Calculated properties

According to HSE06+D3, Hf2Sn3S6Se4 in P3m1 (under 2 GPa) has a volume of 22.6 Å³ per atom. According to HSE06 hybrid DFT, AgHoO2 in R-3m (remark: not the ground state) has a net magnetic moment of 1.00 μB per atom. At the HSE06 hybrid DFT level, CoCu5 in Cmmm (under 5 GPa) shows a density of states within about 0.2 eV of the Fermi level of 0.239 states/eV per atom, a spin polarisation near the Fermi level of -0.18 % and a largest spin moment on one atom of 1.979 μB. At the DFT (PBEsol) level, CdZn4SSe4 in I-4m2 shows a bulk modulus of 65 GPa.